When a Nb_Al center in ruthenium aluminide in Pm-3m is calculated with RPBE on r²SCAN geometries (remark: not checked against measurements), the dissolution energy of Nb with elemental bulk Nb and Al as reference states is -0.15 eV. We ran DD-PBE0 on r²SCAN geometries on an interstitial Pd impurity in hydrogenated silicon carbonitride dielectric (amorphous SiCN:H, [H] = 39 at.%) (q = +1 e, Fermi level in mid-gap, arithmetic mean over the global-minimum sites of the cells) (remark: not checked against measurements; the glass is a bond-switching model) and found that its solution energy (atomic Pd reference) is -0.77 eV. When amorphous ZrSiO4 with one added Ag atom (q = +1 e, Fermi level in mid-gap, arithmetic mean over the global-minimum sites of the cells) is calculated with PBEsol on r²SCAN geometries (remark: not checked against measurements; a learned potential made the glass), the incorporation energy with respect to bulk Ag is 0.75 eV and the solution energy (atomic Ag reference) is -2.34 eV. When one triplet O2 molecule in Si44O66 model of amorphous SiOₓ with x = 1.5 (lowest-energy site in one cell, centered 2.82 Å from the nearest atom of the pristine glass, shortest O–O contact 2.83 Å) is calculated with PBE0-D3(BJ) on r²SCAN+rVV10 geometries (remark: not checked against measurements; the glass is a bond-switching model; the search can miss sites where the gas takes an electron or reacts), the dissolution energy (referenced to the free gas, negative if favorable) is -0.14 eV. When amorphous Mo2C with one added Pd atom (initially placed in the largest voids and relaxed, averaged over sites) is calculated with RPBE on r²SCAN geometries (remark: not checked against measurements; a learned potential made the glass), the incorporation energy with respect to bulk Pd is 1.47 eV. When one Ar atom captured by the C monovacancy in titanium aluminum carbide Ti2AlC in P63/mmc (Ar coordination: 6 Ti, includes vacancy creation, reference states: gaseous Ar, pure element for removed C) is calculated with r²SCAN+rVV10 on rescaled r²SCAN geometries (remark: not checked against measurements), the energy of solution ΔE_sol (ZPE not included) is 8.60 eV and the solution energy including r2SCAN zero-point energy is 8.66 eV. When P trapped at a vacancy of Al in OsAl in Pm-3m (P next to 8 Os and 6 Al, including the vacancy's formation, P taken from PH3 with release of H2, removed Al referred to the pure element) is calculated with r²SCAN+rVV10 on rescaled r²SCAN geometries (remark: not checked against measurements), the energy of solution ΔE_sol (ZPE not included) is 0.16 eV and the solution energy including r2SCAN zero-point energy is -0.04 eV. We ran RPBE on r²SCAN geometries on a Nb_Si center in palladium silicide in P-62m (lowest-energy inequivalent site, rich limits bounded by the elemental phases or spontaneous vacancy formation, competing compounds not considered) (remark: not checked against measurements) and found that its heat of solution of bulk niobium at the Pd-rich limit is -0.11 eV and its heat of solution of bulk niobium at the Si-rich limit is 1.88 eV.